BaZnGe, (11-20)-oriented slab, about 9 Å thick
functional: r2SCAN
calculated band gap: 0.2 eV

Zr2WSi2 (P4/mbm)
functional: PBEsol
density of states within about 0.2 eV of the Fermi level: 0.324 states/eV per atom
shear modulus (Hill average): 122.1 GPa
Young's modulus (Hill average): 299.9 GPa
elastic constant C11: 352.8 GPa
elastic constant C12: 116.1 GPa
elastic constant C13: 117.2 GPa